First-principles data

According to PBE+D3(BJ), the (11-20) surface of trigonal ordered Cs0.5K0.5Br (P-3m1) (9.4-Å-thick slab) (remark: doubtful: it includes the strain energy of another functional's geometry) has a surface energy of 0.27 J/m2. At the PET-OMat-S (machine-learned potential) level, Zr2VN3 (P-3m1) shows a shear modulus (Hill average) of 124.8 GPa, a Young's modulus (Hill average) of 318.2 GPa, an elastic constant C11 of 376.9 GPa, an elastic constant C12 of 143.7 GPa, an elastic constant C13 of 174.4 GPa and an elastic constant C33 of 380.3 GPa.